DFT results

amorphous InGaZnO4 generated with a cooling rate of 270 K/ps, Zn atom (bonded to 4 O at 1.87 to 2.03 Å), pristine, quenched model 1; r2SCAN with semicore states (remark: such values missed their lab check; a learned potential made the glass); QCC C_Q for Zn-67 22.4 MHz